K3SiSe3 (C2/m) by r2SCAN+rVV10 → electron density of states mass 1.5 m_e, effective density of conduction states at 300 K 4.6e+19 per cm³, distance to the next conduction band 0.47 eV, hole mass 1.6 m_e, hole density of states mass 3.5 m_e, effective density of valence states at 300 K 1.6e+20 per cm³